DFT results

At the r2SCAN level, an Ag-for-Pd substitution (Ag_Pd) (site 2 of 2) in sodium palladium germanide (NaPd3Ge2) (space group Imma) (1 in 18) shows a density of states within about 0.4 eV of the Fermi level of 0.216 states/eV per atom.

According to HSE06, a Mn-for-Zr substitution (Mn_Zr) (12-fold site) in zirconium telluride (Zr5Te4) (space group I4/m) (1 in 15) has a substitution energy of 1.11 eV.

According to PBEsol, CdHgSe2Te2Zn2 (space group Pm) has a shear modulus (Hill average) of 17.65 GPa, a Young's modulus (Hill average) of 47.35 GPa, a highest zone-centre vibration of the computed cell of 202.0 cm⁻¹, an energy of mixing from CdHgZn2Te4 and CdHgZn2Se4 in the Pm structure of 11.14 meV/atom, a Poisson's ratio (Hill average) of 0.342 and a longitudinal speed of sound in a polycrystal of 3.407 km/s.

According to PBEsol, the (10-10) surface of In3Ga4Ge2 (space group P-62m) (6.3 Å film) has a density of states within about 0.2 eV of the Fermi level of 0.298 states/eV per atom.

At the SCAN+rVV10 level, Co2GeIrNi3Si5 (space group Pmm2) shows a net moment of 0.09 μB/atom.

At the r2SCAN+D3(BJ) level, a Sn-for-As substitution (Sn_As) (site 1 of 3) in As3S6Sc (space group P21/m) (1 in 12) shows a lattice constant a of 10.92 Å, a lattice constant b of 3.543 Å, a lattice constant c of 11.33 Å, a mean distance from the doped site to its 3 nearest neighbours of 2.623 Å and a change in volume per atom of 0.638 %.

According to HSE06, a Ti-for-Hf substitution (Ti_Hf) in a sheet of HfS2Te2Zr (1 in 6) has a work function of 4.99 eV.

At the OFR2 level, Ca2LaRh (space group Cmcm) shows a density of states within about 0.4 eV of the Fermi level of 0.763 states/eV per atom.

At the LDA level, the (100) surface of U-Ni-Sn compound U2Ni2Sn (space group P4/mbm) (6.7 Å film) shows a work function of 3.71 eV.

At the optB88-vdW level, a film, in (110) orientation, of La-Ag-Cu compound La2AgCu (about 8 Å thick, with Li for the outermost Ag) shows a work function of 2.50 eV.

At the HSE06 level, a Sn-for-Si substitution (Sn_Si) in iron silicide (Fe2Si) (space group P-3m1) (1 in 12) (remark: doubtful: it includes the strain energy of another functional's geometry) shows a substitution energy of 1.53 eV.

At the r2SCAN+rVV10 level, a neutral Fe vacancy defect (Vac_Fe) (site 1 of 3) in Mn-Fe-Ga compound Mn2Fe3Ga3 (space group Pmmm) (32-atom cell, from the pure elements) shows a defect formation energy of 1.51 eV.

At the MS0 level, MgTaRuCo (space group F-43m) shows a density of states within about 0.4 eV of the Fermi level of 0.256 states/eV per atom.

At the r2SCAN0 level, a neutral N vacancy defect (Vac_N) (next to 2 Al and 2 B) in AlBN2 (space group P-4m2) (32-atom cell) shows a computed gap between filled and empty levels of 0.000 eV.

At the PBEsol level, a neutral Zn-on-P antisite (Zn_P) (4-fold site) in calcium copper zinc phosphide (Ca3Cu2Zn2P4) (space group P-3m1) (44-atom cell, from the pure elements) (remark: doubtful) shows a defect formation energy of 2.63 eV.

At the HSE06 level, the (010) surface of manganese hafnium tungsten oxide (Mn2HfWO8) (space group Cmmm) (10.5 Å film) (remark: not the ground state) shows an ionization energy of 7.61 eV.